Crystal, Symmetry, Theory, net spin moment [Bohr magnetons per atom]
monoclinic YGe3N5, P2_1/c, r2SCAN, 0.00
orthorhombic Bi2Cu2O5, Pbcn, r2SCAN+rVV10, 0.00
LaMg3N3, I4132, r2SCAN, 0.00
orthorhombic BaCuGaP2, Pmc2_1, r2SCAN, 0.00